Within DFT-r2SCAN, Nb substituting for Cr in Ba2ZrCrO6 (Fm-3m) (1 in 4) (remark: doubtful) is found to have a substitution energy E_sub of -4.47 eV.

A sheet of GaAlSeS (P-3m1) (4 layers) was studied in r2SCAN+D3(BJ), where its cleavage energy Ecl equals 0.27 J/m2.

Sr4Zn (I4/m) was studied in DFT-PBEsol, where its DOS near EF (about ±0.2 eV) equals 1.218 states/eV per atom.

Within DFT-HSE06, the (0001) MoPt3Pd3 surface (P63/m) (slab thickness = 11.2 Å) (remark: doubtful: it includes the strain energy of another functional's geometry) is found to have a γ_surf of 1.76 J/m2.

Fr2AgBiI6 (Fm-3m) was studied in DFT-r2SCAN, where its lattice constant a equals 12.17 Å.

CsAlSe2 (C2/c) was studied in DFT (LDA), where its harmonic mean of the directional hole effective masses equals 1.518 m_e.

Ca2NbN3 (C2/c) was studied in DFT (LDA) (remark: doubtful: it includes the strain energy of another functional's geometry), where its heat of formation equals -1.75 eV atom⁻¹.

the (010) USi surface (Pnma) (slab thickness = 3.5 Å) was studied in PBEsol+SOC, where its DOS near EF (about ±0.2 eV) equals 2.106 states/eV per atom, its largest on-site spin moment equals 2.508 Bohr magnetons and its maximum absolute m_orb over all atomic sites equals 1.335 Bohr magnetons.

Within DFT-HSE06, the (100) surface of Ti7Nb3 (C2/m) (13.0 Å film) (remark: doubtful: it includes the strain energy of another functional's geometry) is found to have a γ_surf of 2.29 J/m2.

The point defect Si_{Al} (4-fold site) in La2Ag4ZnAl3 (C222) (on 1 of 9 sublattice sites) was studied in optB88-vdW (remark: doubtful: it includes the strain energy of another functional's geometry), where its substitution energy E_sub equals 0.20 eV.

The point defect Mg_{Ge} in argutite (GeO2) (on 1 of 8 sublattice sites) was studied in DFT-r2SCAN, where its lattice constant a equals 4.448 Å, its c-axis lattice parameter equals 2.890 Å, its average bond length at the dopant site (6 nearest neighbors) equals 1.993 Å and its volumetric strain based on volume per atom equals 2.413 %.

Within SCAN+rVV10, a neutral S vacancy (next to 3 Sn) in Sn2PtS2Se4 (P3m1) (36-atom cell) is found to have a theoretical widest gap in the density of states around EF of 0.544 eV and a theoretical gap between the highest occupied and lowest unoccupied levels of 0.544 eV.

BaIrGa2 (P63/mmc) was studied in SevenNet-l3i5 (machine-learned potential), where its lowest optical phonon frequency at Γ (imaginary shown as negative) equals 33.94 cm^-1.

The point defect V_{Gd} (q = 0) (site 3 of 4) in Ba3Gd4O9 (R3) (relative to the pure elements, supercell of 32 atoms) was studied in DFT-PBEsol, where its energy of formation equals 11.32 eV.

Within DFT-PBEsol, Ta2Nb2CN3 (Cm) is found to have a lattice constant a of 12.11 Å, a cell length b of 2.983 Å, a c-axis lattice parameter of 5.164 Å and a β angle of the conventional unit cell of 115.2 deg.

The point defect Si_{As} (next to 1 Ca, 3 Y and 2 Zr) in CaY2ZrAs4 (P2/m) (on 1 of 16 sublattice sites) was studied in DFT-HSE06, where its DOS near EF (about ±0.4 eV) equals 0.176 states/eV per atom.